Simulation summary

Within r2SCAN meta-GGA, Be1 Cu4 Er1(11-20) (#187) is found to have a γ_surf of 1.68 J/m2.

Within r2SCAN+rVV10, Al1 In1 S4 Zn1 (#82) is found to have a cell volume per atom of 22.3 Å³ per atom.